Calculated properties

crystal; symmetry; case; functional; remark; result
protonolysis reaction SiHCl2NH2(g) + NH3(g) → SiHCl(NH2)2(g) + HCl(g); -; -; transition-state theory with Eckart tunneling on PBE0-D3(BJ)//ωB97X-D3(BJ); the same calculation in ωB97M-V missed its lab check on rates; "log10(k∞/cm³ molecule⁻¹ s⁻¹) at 100 °C -16.0; log10(k∞/cm³ molecule⁻¹ s⁻¹) at 200 °C -15.6; log10(k∞/cm³ molecule⁻¹ s⁻¹) at 300 °C -15.3; log10(k∞/cm³ molecule⁻¹ s⁻¹) at 400 °C -15.1"
single adatom of Cr at a step of type A (square microfacet) on Pd(111); -; -; transition-state theory on RPBE with PBEsol's prefactor; "the same calculation in r2SCAN+rVV10 missed its lab check on barriers; the slab's magnetism may be an artefact; only a scale, as the barrier is under 3 kT"; "terrace site-to-site jump frequency per path at 25 °C 1.4e+11 s⁻¹; terrace site-to-site jump frequency per path at 100 °C 2.4e+11 s⁻¹; terrace site-to-site jump frequency per path at 250 °C 4.6e+11 s⁻¹; terrace site-to-site jump frequency per path at 400 °C 6.5e+11 s⁻¹"
NH-decorated O vacancy near the interface of orthorhombic Hf0.5Zr0.5O2(100) on an amorphous Al2O3 layer; -; a-Al2O3 side of interface 1, d = 0.0 Å; HSE06; "one site in one model; a lower structure may be missing; not checked against measurements"; binding energy (positive if bound) relative to a free NH radical (Fermi level at mid-gap of orthorhombic Hf0.5Zr0.5O2) 3.36 eV
the gas-phase reaction Si(OCH3)3(CH2CH2CH3) + SiH3NHSiH3 → Si(OCH3)2(N(SiH3)2)(CH2CH2CH3) + CH3OH; -; "second reactant: a molecular model of an imide bridge; surface modeled: silicon nitride"; ωB97M-V//ωB97X-D3(BJ); not checked against measurements; molar Gibbs energy change on reaction at 400 °C and a pressure of 1 bar 35.7 kJ/mol
HfZrO4; Pc; La on Zr's site next to Y on Hf's site, polar orthorhombic phase, Hf and Zr in alternate (001) planes, charge -1, spin 1/2, about C1 symmetry, nucleus: Y with 7 O at 2.19 to 2.31 Å, part of the defect, 4.5 Å from the atom with the most spin; DD-PBE0 on HSE06 geometries; "this charge is never the stable one; the isotropic part lacks core polarization"; "isotropic hyperfine constant a of yttrium-89 -0.04 MHz; A_dip(⁸⁹Y) (A∥ = A_iso + 2A_dip) -0.03 MHz"
hydroxylated (010) surface of β-Ga2O3 with terminal and bridging OH densities of 5.8 and 5.8 nm⁻², respectively; -; reaction O-H* + InCl3 → O-InCl2* + HCl (first ligand exchange), 1.37 nm² surface cell; r²SCAN+rVV10; a more strongly bound state lies off this path; change in the pre-reaction adsorption energy on including ZPE 0.05 eV
single Cl atom inserted into amorphous Ti42C17N41; -; averaged over structural models, ZPE neglected; PBEsol on rescaled r²SCAN geometries; "not checked against measurements; a site's energy may be too low, if the glass itself settled; a most stable site has a host atom moved to another place, and a lower one may have been missed; a learned potential made the glass"; energy change per atom on dissolving from Cl2 gas into the most stable site -1.70 eV
amorphous indium gallium oxide with an atomic In:Ga ratio of 1:5; -; "Ga atom (neighbours O at 1.87, 1.87, 2.07 and 2.12 Å; nearest metal Ga at 2.97 Å; 3.71 Å from the defect) with the most spin in its sphere at an O vacancy holding one H (charge 0; as H on metal; the missing O was bonded to 1 In and 2 Ga; nearest metals Ga at 1.8 Å, Ga at 2.2 Å, In at 2.2 Å, Ga at 2.9 Å and Ga at 3.3 Å)"; r2SCAN; "a learned potential made the glass; it may ionize in a larger cell; this form is never the stable one in HSE06"; "s-orbital spin population in the atom's PAW sphere 0.146 electrons; p-electron spin moment of the atom within its PAW sphere 0.106 electrons; spin-up minus spin-down d occupation in the atom's PAW sphere 0.008 electrons"
W diffusion along the Σ3 (112)[1-10] symmetric tilt grain boundary in bcc Mo; -; -; r2SCAN; this method missed its lab check; "[1-10] diffusion activation energy, migration plus any defect formation 4.30 eV; [11-1] diffusion activation energy, migration plus any defect formation 4.03 eV; activation energy in the easiest direction minus the bulk value -0.69 eV; lowest grain-boundary diffusion activation energy relative to bulk, including the segregation energy -0.68 eV"
hydroxyl-terminated α-Al2O3(0001) at a bridging OH coverage of 15.3 nm⁻²; -; "F atom (in a molecule with no bond to the surface; bonded to Cl; accepting 2 H bonds from O; one of 2 alike) of intact adsorbed ClF3, coverage = 0.73/nm2"; PBEsol ΔSCF on r²SCAN+rVV10 geometries; "its lab check passed, but had no case like this; less sure, as electrons probably drifted into a level that the hole pulls down"; EB(F 1s) (adsorbate-free surface E_vac = 0, calibrated to one experimental line) 689.38 eV
Ag substituting for one Si atom in the top layer of Si/Ti-terminated TiSi(210); -; b < c < a setting; RPBE on rescaled rev-vdW-DF2 geometries; the same calculation in rev-vdW-DF2 missed its lab check on pure metals; "energy to replace one silicon atom with silver using the elemental solids as reservoirs 1.96 eV; segregation energy relative to the equivalent site 5.0 Å below the surface (negative if this site is favored) -0.50 eV"
tetragonal Al3Ru2; #139; vanadium diffusion via vacancies, on the Ru sublattice, in a pair with one Ru vacancy; optB86b-vdW on r²SCAN geometries; "the same calculation in r2SCAN missed its lab check; an upper bound"; Q at fixed vacancy concentration 2.99 eV
Si2H6* → SiH3SiH2* + H* on F-precovered, Si-terminated Mo3Si(110) (17.7 F/nm²); -; surface cell area 1.35 nm²; RPBE//rev-vdW-DF2; "not checked against measurements; the surface itself rearranges; it may split as it lands; the layer rearranges into a higher form than its reference, and a lower one may exist; an adsorbed state may be short-lived"; ΔE of reaction with adsorbates at infinite separation 1.70 eV
HfO2; Pca21; La on Hf's site next to Zr on Hf's site, charge 0, spin 1/2, about C1 symmetry, nucleus: Hf with 7 O at 2.02 to 2.25 Å, 2.1 Å from the atom with the most spin; PBEsol on HSE06 geometries; "a lower, rearranged state exists; the electron may be partly the host's own"; Voronoi atomic spin population ρ -0.008 electrons
tetragonal TiSrO3; -; Mo substitutional on Ti, overall spin moment 0 μB when the defect charge is +2, 1 μB when it is +1; DD-r²SCAN; "depends on the cell's size; may include a distortion of the host itself"; "generalized coordinate change ΔQ, charge states +2/+1 2.13 amu^½ Å; largest single-atom relaxation between charge states +2 and +1 0.10 angstrom"
GeH4 adsorbed on hydroxylated rutile SnO2(110), with 4.7 terminal OH and 4.7 bridging OH per nm²; -; coverage 0.78 per nm², intact; r²SCAN+rVV10; -; "Bader net charge on the adsorbed molecule or its fragments 0.01 e; adsorption-induced vacuum level shift 0.04 eV"
bare RuAl(110) surface; -; ordered monolayer of the sulfonic acid C8H18O3S (R-SO3H → RSO3* + ½ H2, R = octyl), coverage 3.99 molecules nm⁻², 1 per surface cell; optB88-vdW on rev-vdW-DF2 geometries; "not checked against measurements; r2SCAN+rVV10's magnetism here may be an artefact"; average reaction energy per adsorbate (uncoated surface and gas as reference, negative = favourable) -2.59 eV
a 2-atom Mg cluster on θ-TaN(0001), with a full layer of NH in the places of the next N; -; unreacted with the surface; PBEsol; "the same calculation in r2SCAN+rVV10 missed its lab check; an idealized termination"; E_upright/heaped − E_flat 1.04 eV
hexagonal AlTa2C; #194; N in an interstitial position, ground-state configuration, N adjacent to 3 Al and 2 Ta, N2 gas as the N reservoir; RPBE on rescaled r²SCAN geometries; not checked against measurements; "solution energy without ZPE correction -0.94 eV; dissolution energy with r2SCAN zero-point correction -0.90 eV"
amorphous In-Ga-Zn oxide (In:Ga:Zn = 3:1:2); -; "O atom (bonded to 1 In and 2 Ga; 2.83 Å from the defect) at an O vacancy with one H 2.8 Å away (charge -1; as H on metal; the missing O was bonded to 2 In, 1 Ga and 1 Zn; the metals nearest to the vacant site are In at 1.5 Å, In at 2.1 Å, Zn at 2.2 Å, Ga at 2.2 Å and Ga at 3.4 Å)"; HSE06 on r²SCAN geometries; "such values missed their lab check; a learned potential made the glass; metals trap two of the electrons, and in HSE06 such forms are almost never as stable as charge +1"; ¹⁷O NMR quadrupolar coupling parameter C_Q 4.30 MHz
amorphous multicomponent oxide with In, Ga and Zn cations in a mole ratio of 1:1:4; -; "In atom (bonded to 6 O; 3.54 Å from the defect) at an O vacancy with one H 3.6 Å away (charge -1; as H on metal; the missing O was bonded to 2 In and 2 Zn; the metals nearest to the vacant site are In at 1.8 Å, In at 2.1 Å, Zn at 2.3 Å, Zn at 2.4 Å and In at 3.5 Å)"; r2SCAN; "such values missed their lab check, which had only other elements; a learned potential made the glass; it may ionize in a larger cell; metals trap two of the electrons, and in HSE06 such forms are almost never as stable as charge +1; the sign means little, as η is near 1"; "¹¹⁵In C_Q -194 MHz; quadrupolar asymmetry parameter ηQ 0.92"
CH2C(CH2)NH2 on the Ni/Si-terminated NiSi(010) surface (b < a < c setting); -; -; r²SCAN+rVV10//rev-vdW-DF2; the same calculation in rev-vdW-DF2 missed its lab check; formation energy (gas-phase references: CH4, NH3, H2) 1.60 eV
amorphous Ga-Zn oxide (Ga:Zn = 2:1); -; "Ga atom (bonded to 4 O; 3.74 Å from the defect) at an O vacancy with one H 2.8 Å away (charge -1; as H on metal; the missing O was bonded to 2 Ga and 1 Zn; the metals nearest to the vacant site are Ga at 1.5 Å, Ga at 1.5 Å, Zn at 2.6 Å, Ga at 3.5 Å and Zn at 3.5 Å)"; HSE06 on r²SCAN geometries; "such values missed their lab check; a learned potential made the glass; metals trap two of the electrons"; C_Q (e²qQ/h) of ⁷¹Ga 13.2 MHz
amorphous indium gallium oxide with an atomic In:Ga ratio of 2:1; -; O atom (bonded to 4 In at 2.15 to 2.36 Å), defect-free quenched configuration #4; r²SCAN with semicore states; "such values missed their lab check; a learned potential made the glass"; ¹⁷O NMR quadrupolar coupling parameter C_Q 2.63 MHz
initially bare Ru(10-10), after adsorbing 8.7 S per nm²; -; reaction H2S(g) → S(surface) + H2(g), 0.92 nm² cell; RPBE//r²SCAN+rVV10; "r2SCAN+rVV10 missed its lab check; r2SCAN+rVV10's magnetism here may be an artefact"; cumulative average reaction energy up to this coverage, starting from zero -1.92 eV
O vacancy near the SiO2/strained-Si0.5Ge0.5(001) interface, strain set by Si; -; 0.9 Å into the Si0.5Ge0.5 from interface 1, total charge 0, reaction: Si-Si + H2O → Si-OH + H-Si; HSE06; "one path at one site in one model; the bonds that change differ from those named; not checked against measurements"; "energy of the transition state with respect to the neutral site plus free H2O 0.40 eV; final-state energy on the reaction path, measured from the unreacted neutral site and isolated H2O -1.03 eV"
amorphous SiO2 with 4.1 OH per nm²; -; band of the antisymmetric Si-Cl stretch of Cl bonded to Si (one mode per cell) at the reacting site before the step O-H* + O-Si(nPr)Cl2* → (O)2Si(nPr)Cl* + HCl (earlier: Si(nPr)Cl3 binds at O-H and loses Cl as HCl), 1.5 nm² cell; PBEsol; "not checked against measurements; one small patch, and a learned potential made the glass; rough, from few k-points"; IR intensity per cell summed over both in-plane directions 200 km/mol
SiH3CH3* → CH3* + SiH3* on Cl-precovered, Si-terminated NbSi2(10-12) (9.1 Cl/nm²); -; surface cell area 1.53 nm²; optB88-vdW//rev-vdW-DF2; "the same calculation in rev-vdW-DF2 missed its lab check on clean surfaces' barriers; the surface itself rearranges; an adsorbed state may be short-lived; the layer has a lower arrangement that the search missed; the layer rearranges into a lower form than its reference; the search may have missed a lower arrangement of the layer; may include a further rebuilding of the surface; only an estimate, as no saddle converged"; activation energy (Ea) relative to the adsorbed reactant state 1.69 eV
reaction Ir(C2H4)2(acac)* → Ir(C2H4)2* + acac* on Ir(211) precovered with 2.2 Si per nm²; -; 1.82 nm² cell, acac: acetylacetonate; harmonic transition-state theory on optB88-vdW//rev-vdW-DF2; "the same calculation in rev-vdW-DF2 missed its lab check on clean surfaces' barriers; an adsorbed state may be short-lived; may be too fast, as any rise to the separated fragments isn't counted"; "log10 of the forward rate constant in s⁻¹ at 200 °C 7.6; log10 of the forward rate constant in s⁻¹ at 300 °C 8.6; log10 of the forward rate constant in s⁻¹ at 400 °C 9.3"
gaseous Sr(C5Me5)2; -; name: bis(pentamethylcyclopentadienyl)strontium; G0W0@ωB97X-D3(BJ)//ωB97X-D3(BJ); not checked against measurements; "electron binding energy of occupied level 14, numbered downward from the highest with degenerate levels taken together 14.9 eV; electron binding energy of occupied level 15, numbered downward from the highest with degenerate levels taken together 14.9 eV; electron binding energy of occupied level 16, numbered downward from the highest with degenerate levels taken together 16.4 eV; electron binding energy of occupied level 17, numbered downward from the highest with degenerate levels taken together 19.4 eV; electron binding energy of occupied level 18, numbered downward from the highest with degenerate levels taken together 22.3 eV; electron binding energy of occupied level 19, numbered downward from the highest with degenerate levels taken together 22.6 eV"
cubic MgO; #225; Ti substitutional on Mg next to a Mg vacancy, charge +2, spin 1, about C2v symmetry, nucleus: Ti with 6 O at 1.88 to 2.10 Å, part of the defect, 4.58 Å from the atom with the most spin; PBEsol on HSE06 geometries; "not checked against measurements; HSE06, which gave the structure, may spread the hole too far"; quadrupole coupling constant eQV_zz/h for titanium-47 -14.8 MHz
protonolysis reaction Hf(CH3O)3(NH2)(g) + NH3(g) → Hf(CH3O)2(NH2)2(g) + CH3OH(g); -; -; r²SCAN-D4//ωB97X-D3(BJ); "the same calculation in ωB97M-V missed its lab check on activation energies; the saddle lies below the separated products"; enthalpy of the singlet transition state relative to the separated reactants at 298 K 15.0 kJ/mol